- H-covered 3C-SiC(001) 2×1 surface, neutral B atom on C's site, 1.52 nm² slab cell: rev-vdW-DF2//r2SCAN+rVV10 (remark: r2SCAN+rVV10 missed its lab check; a carrier lies partly on the slab's underside) layer-8-to-layer-2 segregation energy, negative if favored -0.36 eV, segregation energy from the eighth atomic layer to the fourth atomic layer (between the dimer rows) (negative if favourable) 0.05 eV, segregation energy from the eighth atomic layer to the fourth atomic layer (under a dimer row) (negative if favourable) 0.20 eV, segregation energy from the eighth atomic layer to the sixth atomic layer (negative if favourable) 0.15 eV